## amorphous InGaZnO4 of low density (5.24 g/cm³), Ga atom (bonded to 4 O at 1.77 to 1.93 Å), defect-free, quenched sample 7
HSE06 on r²SCAN geometries results
remark: such values missed their lab check; a learned potential made the glass
quadrupole coupling C_Q of ⁷¹Ga: 22.0 MHz